First-principles data

* Ti3MoCN (Imm2): rev-vdW-DF2 density of states within about 0.2 eV of the Fermi energy 0.500 states/eV per atom
* TiTe4 (P4/mcc): vdW-DF-cx density of states within about 0.2 eV of the Fermi energy 0.284 states/eV per atom